Hf2Mn2In (Cmmm)
functional: r2SCAN meta-GGA
Hf-site μ_spin magnitude (incl. SOC): 0.27 μB
Mn-site μ_spin magnitude (incl. SOC): 3.41 μB

SrPb₂IrO₆ (P2₁/c)
functional: r2SCAN meta-GGA
Ir-site μ_spin magnitude (incl. SOC): 0.84 μB
O-site μ_spin magnitude (incl. SOC): 0.12 μB

Na₂U₂SnSe₆ (C2/m)
functional: r2SCAN+rVV10
U-site μ_spin magnitude (incl. SOC): 1.90 μB
total spin moment M_spin with spin–orbit coupling (SOC): 3.78 μB per formula unit

VIrP (Pnma)
functional: r2SCAN meta-GGA
V-site μ_spin magnitude (incl. SOC): 1.71 μB

Ca₂NiRhSb₂ (Ibam)
functional: r2SCAN meta-GGA
Ni-site μ_spin magnitude (incl. SOC): 0.45 μB
Rh-site μ_spin magnitude (incl. SOC): 0.40 μB

V4MoIr5 (P4/mmm)
functional: r2SCAN meta-GGA
V-site μ_spin magnitude (incl. SOC): 0.72 μB
total spin moment M_spin with spin–orbit coupling (SOC): 3.07 μB per formula unit

Cs₂U₂O₅F₂ (C2/m)
functional: r2SCAN+U
U-site μ_spin magnitude (incl. SOC): 0.75 μB

CsFeI₄ (Ccce)
functional: r2SCAN+U+rVV10
Fe-site μ_spin magnitude (incl. SOC): 3.81 μB

PbRuF₅ (C2/c)
functional: r2SCAN meta-GGA
Ru-site μ_spin magnitude (incl. SOC): 0.64 μB

CoPdIrO₆ (P-31c)
functional: r2SCAN+U
Co-site μ_spin magnitude (incl. SOC): 2.52 μB
Ir-site μ_spin magnitude (incl. SOC): 0.89 μB
O-site μ_spin magnitude (incl. SOC): 0.17 μB
total spin moment M_spin with spin–orbit coupling (SOC): 0.26 μB per formula unit

Fe3RhPt6 (P21/m)
functional: r2SCAN meta-GGA
Fe-site μ_spin magnitude (incl. SOC): 3.39 μB
Rh-site μ_spin magnitude (incl. SOC): 0.97 μB
total spin moment M_spin with spin–orbit coupling (SOC): 13.18 μB per formula unit

TaV₂Au₂ (I4/mmm)
functional: r2SCAN meta-GGA
V-site μ_spin magnitude (incl. SOC): 1.79 μB

Sc₄CoPt₂Zn (R-3m)
functional: r2SCAN meta-GGA
Co-site μ_spin magnitude (incl. SOC): 1.61 μB

FeRh2Ir2 (Immm)
functional: r2SCAN meta-GGA
Fe-site μ_spin magnitude (incl. SOC): 3.07 μB
Rh-site μ_spin magnitude (incl. SOC): 0.20 μB

MnPd8Te2 (C2/m)
functional: r2SCAN meta-GGA
Mn-site μ_spin magnitude (incl. SOC): 4.26 μB

Rb₂BaUSe₄ (P2/m)
functional: r2SCAN+rVV10
U-site μ_spin magnitude (incl. SOC): 1.89 μB
total spin moment M_spin with spin–orbit coupling (SOC): 1.91 μB per formula unit

SnNb(PO4)2 (C2/m)
functional: r2SCAN meta-GGA
Nb-site μ_spin magnitude (incl. SOC): 0.45 μB

TlOsO4 (I41/a)
functional: r2SCAN meta-GGA
Os-site μ_spin magnitude (incl. SOC): 0.28 μB

Cs₂MgPu₂Se₆ (C2/m)
functional: r2SCAN+rVV10
Pu-site μ_spin magnitude (incl. SOC): 3.97 μB
total spin moment M_spin with spin–orbit coupling (SOC): 7.75 μB per formula unit

TiTaPt₂ (P4/mmm)
functional: r2SCAN meta-GGA
Ti-site μ_spin magnitude (incl. SOC): 0.25 μB

Np₂O₄F (R-3m)
functional: r2SCAN meta-GGA
Np-site μ_spin magnitude (incl. SOC): 2.15 μB
total spin moment M_spin with spin–orbit coupling (SOC): 4.74 μB per formula unit

Sr₄Sn₃VO₁₂ (Fmmm)
functional: r2SCAN+U
V-site μ_spin magnitude (incl. SOC): 0.82 μB
total spin moment M_spin with spin–orbit coupling (SOC): 1.00 μB per formula unit

MnTa₄S₈ (P6₃/mmc)
functional: r2SCAN meta-GGA
Mn-site μ_spin magnitude (incl. SOC): 4.12 μB
total spin moment M_spin with spin–orbit coupling (SOC): 3.96 μB per formula unit

Na₅Cm₄Si₄O₁₆F (I-4)
functional: r2SCAN meta-GGA
magnitude of the Cm spin magnetic moment with spin-orbit coupling: 6.23 μB